formula, space group, case, theory, remark, result
Co2Pt2Ni3, "Cm, #8", -, r²SCAN, -, density of states within about 0.2 eV of the Fermi level 0.868 states/eV per atom; spin polarisation near the Fermi level -67.91 %; largest spin moment on one atom 2.110 μB
FeRh2Ge, "Fm-3m, #225", lattice fixed to that of FeCo2Ge, GGA-PBEsol, doubtful, density of states within about 0.2 eV of the Fermi level 1.191 states/eV per atom